Simulation summary

Within PET-MAD-S 1.6 (machine-learned potential), a (0001) slab of Cd3Th in P6_3/mmc (d_slab = 4.9 Å) is found to have a surface energy of 1.02 J/m2.
Within rev-vdW-DF2, a (100) slab of tetragonal hafnium(IV) oxide (d_slab = 8.9 Å) (remark: doubtful: it includes the strain energy of another functional's geometry) is found to have a surface energy of 1.99 J/m2.
A (110) slab of thortveitite-type indium digermanate (d_slab = 5.3 Å) was studied in DFT-LDA (remark: doubtful: it includes the strain energy of another functional's geometry), where its surface energy equals 1.29 J/m2.
Within non-SCC DFTB (tight binding), a (100) slab of alpha-cristobalite silicon(IV) oxide (d_slab = 7.5 Å) is found to have a surface energy of 0.56 J/m2. Measurements on SiO2 (amorphous) find a mean surface energy of 0.26 J/m² (296 K, total surface energy, anhydrous, heat of solution).
Within SevenNet-l3i5 (machine-learned potential), the (11-20) surface of NbP in P-6m2 (9.9 Å film) is found to have a surface energy of 2.10 J/m2.
Within DFT (PBEsol), a (11-20) slab of PdZn in R-3m (d_slab = 7.1 Å) (remark: doubtful: it includes the strain energy of another functional's geometry) is found to have a surface energy of 1.53 J/m2.
Within DFT (PBEsol), a (11-20) slab of hexagonal tungsten mononitride in P-6m2 (d_slab = 7.1 Å) is found to have a surface energy of 2.18 J/m2.
A (11-20) slab of AgCuZn3 in P3m1 (d_slab = 6.4 Å) was studied in DFT-LDA (remark: doubtful: it includes the strain energy of another functional's geometry), where its surface energy equals 1.39 J/m2.
A (11-20) slab of C4Si3Ta in P3m1 (d_slab = 7.9 Å) was studied in DFT (PBE) (remark: doubtful: it includes the strain energy of another functional's geometry), where its surface energy equals 2.16 J/m2.
A (110) slab of zinc blende ZnTe (d_slab = 10.9 Å) was studied in DFT (PBEsol) (remark: doubtful: it includes the strain energy of another functional's geometry), where its surface energy equals 0.41 J/m2. When it is measured, the surface energy is 0.56 J/m² ((110) face, fracture energy, fracture experiments).
The (010) surface of TaNbAs2 in Imm2 (6.9 Å film) was studied in PET-MAD-S 1.6 (machine-learned potential), where its surface energy equals 2.41 J/m2.
A (11-20) slab of CGeSiSn in R3m (d_slab = 7.5 Å) was studied in DFT (PBEsol), where its surface energy equals 1.19 J/m2.
A (11-20) slab of anti-CdI2-type dititanium monoxide in P-3m1 (d_slab = 5.9 Å) was studied in SevenNet-0 (machine-learned potential), where its surface energy equals 1.58 J/m2.
A (001) slab of B1 zinc monoxide (d_slab = 8.5 Å) was studied in MS2 (remark: doubtful: it includes the strain energy of another functional's geometry), where its surface energy equals 0.77 J/m2.
Within r2SCAN meta-GGA, the (100) surface of LaRuSi3 in I4mm (8.5 Å film) (remark: doubtful: it includes the strain energy of another functional's geometry) is found to have a surface energy of 1.33 J/m2.
Within Stillinger-Weber (force field), the (11-20) surface of Cd2SSe in P3m1 (8.6 Å film) is found to have a surface energy of 0.84 J/m2.
Within DFT-LDA, a (100) slab of bismuth oxytelluride in I4/mmm (d_slab = 7.9 Å) is found to have a surface energy of 0.67 J/m2.
Within DFT (PBE), a (010) slab of Hf4SnZn in C2/m (d_slab = 5.4 Å) (remark: doubtful: it includes the strain energy of another functional's geometry) is found to have a surface energy of 1.80 J/m2.
Within RPBE, a (100) slab of As3BIn2 in Imm2 (d_slab = 7.8 Å) (remark: doubtful: it includes the strain energy of another functional's geometry) is found to have a surface energy of 0.17 J/m2.
A (001) slab of FLi4N in I4_1/a (d_slab = 7.4 Å) was studied in LAK (remark: doubtful: it includes the strain energy of another functional's geometry), where its surface energy equals 0.83 J/m2.
The (0001) surface of dhcp Co in P63/mmc (6.1 Å film) was studied in DFT (PBE), where its surface energy equals 2.14 J/m2. When Co (Fm-3m) is measured, the mean surface energy is 1.95 J/m² (solid at melting point).
Within DFT-LDA, a (110) slab of indium monoantimonide-I (d_slab = 9.3 Å) (remark: doubtful: it includes the strain energy of another functional's geometry) is found to have a surface energy of 0.51 J/m2.
Within r2SCAN meta-GGA, a (110) slab of Mo3N4Ta3 in P4mm (d_slab = 4.3 Å) (remark: doubtful: it includes the strain energy of another functional's geometry) is found to have a surface energy of 2.25 J/m2.
Within DFT (PBE), the (11-20) surface of GaIn3As4 in R3m (8.6 Å film) is found to have a surface energy of 0.42 J/m2.
A (010) slab of MgO4Zn3 in Amm2 (d_slab = 11.7 Å) was studied in DFT (PBEsol) (remark: doubtful: the cell's symmetry or starting geometry may have kept it from a lower structure), where its surface energy equals 2.82 J/m2.
Within PET-MAD-S 1.6 (machine-learned potential), a (110) slab of zinc blende gallium bismide in F-43m (d_slab = 8.9 Å) is found to have a surface energy of 0.41 J/m2.
A (11-20) slab of iron palladium in R-3m (d_slab = 8.1 Å) was studied in MACE-MPA-0 (machine-learned potential), where its surface energy equals 1.68 J/m2.
Within PET-OMat-S (machine-learned potential), a (001) slab of CoFe2O3 in I4/mmm (d_slab = 12.6 Å) is found to have a surface energy of 0.68 J/m2.
Within DFT (PBE), a (001) slab of magnesium dicarbide in I4/mmm (d_slab = 11.2 Å) (remark: doubtful: it includes the strain energy of another functional's geometry) is found to have a surface energy of 0.97 J/m2.
A (11-20) slab of Bi2Te3-type indium sesquitelluride (d_slab = 6.4 Å) was studied in PET-OMAD-S (machine-learned potential), where its surface energy equals 0.44 J/m2.
A (11-20) slab of lanthanum yttriate in P3m1 (d_slab = 3.8 Å) was studied in DFT (PBEsol), where its surface energy equals 1.03 J/m2.
A (001) slab of nickel monoaluminide in P2_13 (d_slab = 11.6 Å) was studied in r2SCAN meta-GGA (remark: doubtful: it includes the strain energy of another functional's geometry), where its surface energy equals 1.98 J/m2.